LAK on r²SCAN geometries predicts that an O atom (neighbours Zn at 1.95 Å (which has 4 O), Zn at 2.07 Å (3 O), In at 2.24 Å (5 O), In at 2.30 Å (6 O); 2.66 Å from the defect) at an O vacancy with one H 2.7 Å away (charge 0; as H on metal; the missing O was bonded to 1 In and 3 Zn; the metals nearest to the vacant site are Zn at 1.9 Å, Zn at 2.0 Å, In at 2.2 Å, Zn at 2.2 Å and Zn at 3.1 Å) in amorphous oxide with a metal composition of In:Ga:Zn = 5:1:6 (remark: not checked against measurements; a learned potential made the glass; it may ionize in a larger cell; this form is never the stable one in HSE06) has an A_iso(¹⁷O) of -43.3 MHz, a principal ¹⁷O hyperfine coupling constant of smallest magnitude of -37.8 MHz, an oxygen-17 principal hyperfine parameter A of intermediate magnitude of -38.4 MHz and a largest-magnitude principal value of the ¹⁷O hyperfine tensor of -53.6 MHz.
LAK on r²SCAN geometries predicts that an O atom (neighbours Ga at 2.07 Å (which has 5 O), In at 2.17 Å (6 O), In at 2.20 Å (6 O), In at 2.34 Å (4 O); 4.18 Å from the defect) at an O vacancy holding one H (charge 0; as H on metal; the missing O was bonded to 1 In and 2 Ga; nearest metals In at 2.1 Å, Ga at 2.1 Å, Ga at 2.2 Å, Ga at 3.1 Å and In at 3.4 Å) in amorphous In-Ga oxide (In:Ga = 1:1) (remark: not checked against measurements; a learned potential made the glass; this form is never the stable one in HSE06) has an A_iso(¹⁷O) of -81.0 MHz, a principal ¹⁷O hyperfine coupling constant of smallest magnitude of -71.0 MHz, an oxygen-17 principal hyperfine parameter A of intermediate magnitude of -71.0 MHz and a largest-magnitude principal value of the ¹⁷O hyperfine tensor of -103 MHz.
r2SCAN predicts that an O atom (neighbours Ga at 1.79 Å (which has 4 O), Ga at 1.87 Å (5 O), Ga at 2.02 Å (4 O); 2.72 Å from the defect) at an O vacancy holding one H (charge 0; as H on metal; the missing O was bonded to 3 Ga; nearest metals Ga at 1.5 Å, Ga at 1.7 Å, Ga at 2.7 Å, Ga at 2.8 Å and Ga at 3.4 Å) in amorphous Ga2O3 (a-Ga2O3) (remark: not checked against measurements; a learned potential made the glass; this form is never the stable one in HSE06) has an A_iso(¹⁷O) of -50.3 MHz, a principal ¹⁷O hyperfine coupling constant of smallest magnitude of -40.9 MHz, an oxygen-17 principal hyperfine parameter A of intermediate magnitude of -41.0 MHz and a largest-magnitude principal value of the ¹⁷O hyperfine tensor of -69.0 MHz.
HSE06 on r²SCAN geometries predicts that an O atom (neighbours Ga at 1.85 Å (which has 4 O), Ga at 1.85 Å (3 O), In at 2.14 Å (6 O); 2.84 Å from the defect) at an O vacancy holding one H (charge 0; as H on metal; the missing O was bonded to 1 In, 1 Ga and 2 Zn; nearest metals Ga at 2.0 Å, Zn at 2.2 Å, In at 2.3 Å, Zn at 2.4 Å and In at 3.5 Å) in amorphous InGaZnO4 (a-InGaZnO4) (remark: not checked against measurements; a learned potential made the glass; it may ionize in a larger cell; this form is never the stable one in HSE06) has an A_iso(¹⁷O) of -59.3 MHz, a principal ¹⁷O hyperfine coupling constant of smallest magnitude of -50.9 MHz, an oxygen-17 principal hyperfine parameter A of intermediate magnitude of -51.1 MHz and a largest-magnitude principal value of the ¹⁷O hyperfine tensor of -75.9 MHz.
LAK on r²SCAN geometries gives an O atom (neighbours Ga at 1.86 Å (which has 3 O), Zn at 1.93 Å (5 O), Zn at 1.99 Å (4 O); 3.92 Å from the defect) at an O vacancy holding one H (charge 0; as H on metal; the missing O was bonded to 2 Ga and 2 Zn; nearest metals Ga at 1.8 Å, Ga at 2.1 Å, Zn at 2.5 Å, Zn at 2.9 Å and Zn at 2.9 Å) in amorphous In-Ga-Zn oxide (In:Ga:Zn = 1:3:6) (remark: not checked against measurements; a learned potential made the glass; this form is never the stable one in HSE06) an A_iso(¹⁷O) of -68.7 MHz, a principal ¹⁷O hyperfine coupling constant of smallest magnitude of -54.3 MHz, an oxygen-17 principal hyperfine parameter A of intermediate magnitude of -54.6 MHz and a largest-magnitude principal value of the ¹⁷O hyperfine tensor of -97.4 MHz.
HSE06 on r²SCAN geometries predicts that an O atom (neighbours In at 2.09 Å (which has 4 O), In at 2.15 Å (5 O), In at 2.20 Å (4 O); 2.6 Å from the defect) at an O vacancy with one H 2.6 Å away (charge 0; as H on metal; the missing O was bonded to 3 In and 1 Zn; the metals nearest to the vacant site are In at 1.8 Å, Zn at 1.9 Å, In at 2.2 Å, In at 2.7 Å and In at 3.4 Å) in a-InZnO (In:Zn = 2:1) (remark: not checked against measurements; a learned potential made the glass; the structure isn't a minimum in HSE06; it may ionize in a larger cell; this form is never the stable one in HSE06) has an A_iso(¹⁷O) of -35.1 MHz, a principal ¹⁷O hyperfine coupling constant of smallest magnitude of -24.0 MHz, an oxygen-17 principal hyperfine parameter A of intermediate magnitude of -24.5 MHz and a largest-magnitude principal value of the ¹⁷O hyperfine tensor of -56.7 MHz.
r2SCAN predicts that an O atom (neighbours Ga at 1.79 Å (which has 4 O), In at 2.06 Å (4 O), In at 2.19 Å (6 O); 2.96 Å from the defect) at an O vacancy (charge +1; the missing O was bonded to 1 In and 2 Ga; nearest metals Ga at 2.0 Å, In at 2.0 Å, Ga at 2.5 Å, Ga at 3.0 Å and Ga at 3.4 Å) in a-InGaO (In:Ga = 1:2) (remark: not checked against measurements; a learned potential made the glass; this form is never the stable one in HSE06) has an A_iso(¹⁷O) of -62.6 MHz, a principal ¹⁷O hyperfine coupling constant of smallest magnitude of -52.8 MHz, an oxygen-17 principal hyperfine parameter A of intermediate magnitude of -53.3 MHz and a largest-magnitude principal value of the ¹⁷O hyperfine tensor of -81.6 MHz.
HSE06 on r²SCAN geometries predicts that an O atom (neighbours Ga at 1.82 Å (which has 3 O), Zn at 2.00 Å (4 O), In at 2.11 Å (5 O); 2.86 Å from the defect) at an O vacancy holding one H (charge 0; as H on metal; the missing O was bonded to 1 In, 2 Ga and 1 Zn; nearest metals Ga at 1.9 Å, Zn at 2.1 Å, Ga at 2.5 Å, In at 2.7 Å and Ga at 3.3 Å) in amorphous oxide with a metal composition of In:Ga:Zn = 2:3:1 (remark: not checked against measurements; a learned potential made the glass; it may ionize in a larger cell; this form is never the stable one in HSE06) has an A_iso(¹⁷O) of -56.7 MHz, a principal ¹⁷O hyperfine coupling constant of smallest magnitude of -48.6 MHz, an oxygen-17 principal hyperfine parameter A of intermediate magnitude of -49.4 MHz and a largest-magnitude principal value of the ¹⁷O hyperfine tensor of -72.0 MHz.
LAK on r²SCAN geometries predicts that an O atom (neighbours Ga at 1.82 Å (which has 4 O), Zn at 1.93 Å (4 O), In at 2.17 Å (4 O); 3.04 Å from the defect) at an O vacancy holding one H (charge 0; as H on metal; the missing O was bonded to 1 In and 2 Zn; nearest metals Zn at 1.7 Å, Zn at 2.0 Å, In at 2.3 Å, Zn at 3.0 Å and Zn at 3.1 Å) in amorphous oxide with a metal composition of In:Ga:Zn = 1:1:2 (remark: not checked against measurements; a learned potential made the glass; this form is never the stable one in HSE06) has an A_iso(¹⁷O) of -98.0 MHz, a principal ¹⁷O hyperfine coupling constant of smallest magnitude of -79.0 MHz, an oxygen-17 principal hyperfine parameter A of intermediate magnitude of -79.0 MHz and a largest-magnitude principal value of the ¹⁷O hyperfine tensor of -136 MHz.
LAK on r²SCAN geometries gives an O atom (neighbours Zn at 1.91 Å (which has 4 O), Ga at 1.94 Å (4 O), Zn at 2.14 Å (5 O), In at 2.15 Å (6 O); 3.27 Å from the defect) at an O vacancy with two H 2.4 and 2.7 Å away (charge +1; as H2; the missing O was bonded to 1 In, 1 Ga and 1 Zn; the metals nearest to the vacant site are Ga at 2.0 Å, Zn at 2.0 Å, In at 2.9 Å, Ga at 3.1 Å and Ga at 3.2 Å) in amorphous In-Ga-Zn oxide (In:Ga:Zn = 1:2:1) (remark: not checked against measurements; a learned potential made the glass; this form is never the stable one in HSE06) an A_iso(¹⁷O) of -29.1 MHz, a principal ¹⁷O hyperfine coupling constant of smallest magnitude of -21.0 MHz, an oxygen-17 principal hyperfine parameter A of intermediate magnitude of -21.1 MHz and a largest-magnitude principal value of the ¹⁷O hyperfine tensor of -45.1 MHz.
r2SCAN gives an O atom (neighbours In at 2.05 Å (which has 5 O), In at 2.07 Å (3 O), In at 2.19 Å (5 O); 2.92 Å from the defect) at an O vacancy with one H 3.3 Å away (charge 0; as H on metal; the missing O was bonded to 1 In, 1 Ga and 1 Zn; the metals nearest to the vacant site are In at 1.7 Å, Zn at 2.1 Å, In at 2.2 Å, Ga at 3.4 Å and In at 3.5 Å) in amorphous oxide with a metal composition of In:Ga:Zn = 2:1:2 (remark: not checked against measurements; a learned potential made the glass; this form is never the stable one in HSE06) an A_iso(¹⁷O) of -31.2 MHz, a principal ¹⁷O hyperfine coupling constant of smallest magnitude of -15.3 MHz, an oxygen-17 principal hyperfine parameter A of intermediate magnitude of -15.8 MHz and a largest-magnitude principal value of the ¹⁷O hyperfine tensor of -62.4 MHz.
r2SCAN predicts that an O atom (neighbours Ga at 1.82 Å (which has 4 O), Ga at 2.04 Å (6 O), In at 2.17 Å (4 O); 4.14 Å from the defect) at an O vacancy holding one H (charge 0; as H on metal; the missing O was bonded to 2 In and 2 Zn; nearest metals Zn at 1.9 Å, In at 2.3 Å, In at 2.3 Å, Zn at 2.5 Å and Zn at 3.1 Å) in amorphous In-Ga-Zn oxide (In:Ga:Zn = 3:1:1) (remark: not checked against measurements; a learned potential made the glass; it may ionize in a larger cell; this form is never the stable one in HSE06) has an A_iso(¹⁷O) of -86.0 MHz, a principal ¹⁷O hyperfine coupling constant of smallest magnitude of -75.0 MHz, an oxygen-17 principal hyperfine parameter A of intermediate magnitude of -75.0 MHz and a largest-magnitude principal value of the ¹⁷O hyperfine tensor of -107 MHz.
LAK on r²SCAN geometries predicts that an O atom (neighbours Ga at 1.83 Å (which has 3 O), Zn at 1.99 Å (4 O), Zn at 2.20 Å (5 O), Zn at 2.21 Å (5 O); 2.95 Å from the defect) at an O vacancy with one H 3.4 Å away (charge 0; as H on metal; the missing O was bonded to 1 Ga and 3 Zn; the metals nearest to the vacant site are Ga at 1.6 Å, Zn at 1.9 Å, Zn at 2.4 Å, Zn at 2.5 Å and Zn at 3.3 Å) in a-GaZnO (Ga:Zn = 1:5) (remark: not checked against measurements; a learned potential made the glass; the structure isn't a minimum in HSE06; this form is never the stable one in HSE06) has an A_iso(¹⁷O) of -41.9 MHz, a principal ¹⁷O hyperfine coupling constant of smallest magnitude of -29.0 MHz, an oxygen-17 principal hyperfine parameter A of intermediate magnitude of -29.3 MHz and a largest-magnitude principal value of the ¹⁷O hyperfine tensor of -67.5 MHz.
r2SCAN gives an O atom (neighbours Ga at 1.78 Å (which has 3 O), In at 2.07 Å (6 O), In at 2.22 Å (6 O); H at 2.26 Å; 1.92 Å from the defect) at an O vacancy with one H 3.9 Å away (charge 0; as H on metal; the missing O was bonded to 1 In and 2 Ga; the metals nearest to the vacant site are Ga at 1.4 Å, In at 2.2 Å, In at 2.5 Å, In at 2.6 Å and In at 3.6 Å) in a-InGaO (In:Ga = 3:1) (remark: not checked against measurements; a learned potential made the glass; this form is never the stable one in HSE06) an A_iso(¹⁷O) of -31.2 MHz, a principal ¹⁷O hyperfine coupling constant of smallest magnitude of -11.6 MHz, an oxygen-17 principal hyperfine parameter A of intermediate magnitude of -12.6 MHz and a largest-magnitude principal value of the ¹⁷O hyperfine tensor of -69.3 MHz.